First-principles data

compound, space group, system, functional, remark, result, lab value
Ba2Ag2BiAs, P-3m1, 2/2 superlattice, DFT (PBEsol), -, ρ 7.285 g/cc; nearest-neighbor distance averaged over all atoms 3.000 Å; a-axis lattice constant 4.759 Å; lattice constant c 18.00 Å; average distance d_avg from As to the 3 nearest atoms 2.747 Å; average distance d_avg from Bi to the 3 nearest atoms 2.747 Å, -
PtNiGe2, Pmn21, -, DFT (PBE), doubtful: it includes the strain energy of another functional's geometry, ΔEf -0.3 eV per atom, -
KLaTiRuO6, P4mm, 1 + 1 superlattice, DFT (PBEsol), -, atomic volume 12 Å^3/atom, -
ordered Mo0.5W0.5Si2, Pmmn, 2/2 superlattice, DFT (PBEsol), -, atomic volume 13 Å^3/atom, -
half-Heusler TiNiSi, -, -, DFT (PBE), -, CBM effective mass 0.93 m_0, -
In2B2N2SbAs, R3m, 1 + 1 superlattice, r2SCAN meta-GGA, -, atomic volume 16 Å^3/atom, -
indium monosulfide, -, isolated sheet, MS2, -, ionization energy 6.6 eV, -
Fe2CuPtNi4, P2/m, 1 + 1 superlattice, SevenNet-0 (machine-learned potential), -, bulk modulus K 204 GPa, -
PtNiSiGe, P21, 2/2 superlattice, DFT (PBE), -, calculated energy band gap 0.0 eV, -
magnesium phosphide, Pn-3m, -, MACE-MPA-0+D3(BJ) (machine-learned potential), -, ΔEf -0.5 eV per atom, "Mg3P2 (Ia-3): formation enthalpy = -464.6 kJ/mol (298 K, relative to white phosphorus)"
AlInGa2N2As2, Pmm2, 1/1 superlattice, DFT (PBEsol), -, atomic volume 17 Å^3/atom, -
Al3Ga3P4As2, Cm, 2/2 superlattice, PBEsol+D3, -, orientationally averaged effective hole mass (harmonic average) 0.259 m_0, -
Na2BiSbS3Se, Imm2, 1 + 1 superlattice, DFT (PBE), -, ρ 4.760 g/cc; nearest-neighbor distance averaged over all atoms 2.801 Å; a-axis lattice constant 5.662 Å; b-axis lattice constant 5.728 Å; lattice constant c 11.87 Å; average distance d_avg from Bi to the 6 nearest atoms 2.855 Å, -
Co2Pt2CuNi, Pmm2, 1/1 superlattice, DFT-LDA, doubtful: it includes the strain energy of another functional's geometry, ΔEf 0.0 eV per atom, -
MgZnSi2S6, P1, 1/1 superlattice, GLLB-SC, doubtful, CBM effective mass 0.58 m_0, -
PbSiSnGe, Pm, 2 + 2 superlattice, TPSS, doubtful: it includes the strain energy of another functional's geometry, ΔEf 0.3 eV per atom, -
ordered Hf0.5Ti0.5H2, P4/mmm, 1/1 superlattice, DFT (PBEsol), -, atomic volume 8 Å^3/atom, -
molybdenum ditelluride, -, "isolated sheet, bilayer, 0° twist, Te atop Te", HSE06 hybrid DFT, -, ionization energy 5.2 eV, -
ordered Cd0.5Hg0.5Se, P3m1, 2/2 superlattice, Stillinger-Weber (force field), -, atomic volume 28 Å^3/atom, -
ordered Pt3Sb0.5As0.5, I4mm, 1/1 superlattice, DFT (PBE), -, DOS near EF (about ±0.4 eV) 0.471 states/eV per atom, -
tin disulfide, -, isolated sheet, r2SCAN+D3(BJ), -, CBM depth below vacuum 5.2 eV, -
ordered Al0.5Ga0.5P, P-4m2, 4/4 superlattice, PBEsol+D3(BJ), -, orientationally averaged effective hole mass (harmonic average) 0.306 m_0, -
ordered InP0.5As0.5, P-4m2, -, r2SCAN meta-GGA, -, ΘD (elastic) 273.6 K, -
tungsten disulfide, -, "isolated sheet, 180°-twisted bilayer with S in the hollow position", PBE+D3(BJ), -, interlayer binding energy of the bilayer 0.487 J m⁻², -
InGa2AlO6, R3, -, DFT-LDA, -, CBM effective mass 0.26 m_0, -
galena (lead sulfide), Fm-3m, -, DFT (PBE), -, a-axis lattice constant 6.007 Å; ρ 7.330 g/cc; nearest-neighbor distance averaged over all atoms 3.004 Å; average distance d_avg from S to the 6 nearest atoms 3.004 Å, "a = 5.936 Å (galena), density = 7500 kg/m³, or 7.5 g/cm³ (cubic, 299 K)"
Cd2PCl, P3m1, -, DFT (PBE), -, ΔEf -0.4 eV per atom, -
ordered AlSb0.5As0.5, Pmc21, 1/1 superlattice, PBE+D3(BJ), -, CBM effective mass 0.17 m_0, -
gallium(II) sulfide, -, isolated sheet, DFT-LDA, -, CBM depth below vacuum 4.0 eV, -
ordered Sn0.25Si0.25Ge0.5, P3m1, -, DFT (PBE), doubtful: it includes the strain energy of another functional's geometry, ΔEf 0.1 eV per atom, -
Ge2Sb2S5, -, "isolated sheet, bilayer, parallel stacking, S above subsurface S", PBE0@PBE, -, ionization energy 5.9 eV, -
GeCAs2O, Cc, -, MACE-MPA-0 (machine-learned potential), -, bulk modulus K 35 GPa, -